DFT results

ordered TiSnS2.5Te1.5 in Pm, #6, -1.2% biaxial strain in the (001) plane; PBE+D3(BJ); average DOS within approximately ±0.4 eV of the Fermi level 0.366 states/eV per atom; strain-induced change in total energy 2.718 meV atom⁻¹; direction-averaged in-plane stress σip (positive for tension) -1.450 GPa
hexagonal BN, +1.5% biaxial strain in the (0001) plane; LDA; lowest optical phonon frequency at Γ (imaginary shown as negative) 45.81 cm⁻¹
LaAlO3 in Imma; GGA-PBEsol (remark: doubtful: it includes the strain energy of another functional's geometry); E_f -3.4 eV atom⁻¹; vs experiment: LaAlO3 (perovskite, R-3c): formation enthalpy = -1801.6 kJ/mol, or -3.7345 eV/atom (298 K)
MgGeN2 in R-3m, #166; GGA-PBEsol; electron band mass 0.40 m_0